Simulation summary

(100)-oriented HgInGaS4 surface (I-4, No. 82) by r2SCAN+rVV10 → VBM depth below vacuum (semi-local functional) 7.00 eV, semilocal electron affinity χ = E_vac − EC 5.16 eV
(101)-oriented BaSr3Mg8N8 surface (P2/m, No. 10) by r2SCAN+rVV10 (remark: from the mean of two faces 0.3 eV apart) → VBM depth below vacuum (semi-local functional) 2.88 eV, semilocal electron affinity χ = E_vac − EC 1.09 eV
(001)-oriented CdZnP4 surface (C222_1, No. 20) by r2SCAN+rVV10 → VBM depth below vacuum (semi-local functional) 4.64 eV, semilocal electron affinity χ = E_vac − EC 3.25 eV
(110)-oriented Mg3ZnTe4 surface (I-42m, No. 121), against: water by r2SCAN+rVV10 → VBM depth below vacuum (semi-local functional) 5.95 eV, semilocal electron affinity χ = E_vac − EC 3.29 eV
(010)-oriented Cd5(SH)S4Cl surface (Pmn2_1, No. 31) by r2SCAN+rVV10 → VBM depth below vacuum (semi-local functional) 7.68 eV, semilocal electron affinity χ = E_vac − EC 5.87 eV
(001)-oriented HgZn11Ga2Al2S16Cl4 surface (P-4, No. 81) by r2SCAN+rVV10 → VBM depth below vacuum (semi-local functional) 8.30 eV, semilocal electron affinity χ = E_vac − EC 6.12 eV
(130)-oriented LiTlZnO3 surface (C222_1, No. 20) by r2SCAN+rVV10 (remark: about 0.8 eV less on a face of like energy) → VBM depth below vacuum (semi-local functional) 6.25 eV, semilocal electron affinity χ = E_vac − EC 5.63 eV
(110)-oriented MgCdGe2As4 surface (I-4, No. 82), against: TiO2 by r2SCAN+rVV10 → VBM depth below vacuum (semi-local functional) 5.17 eV, semilocal electron affinity χ = E_vac − EC 4.39 eV